HSE06, as a correction to r2SCAN+rVV10 run on CdCuAgSiTe4(102) surface (I-4) (remark: a learned potential puts a cut that couldn't be used 0.06 J/m² lower) finished: hybrid-functional (HSE06) electron affinity at the most stable facet = 3.92 eV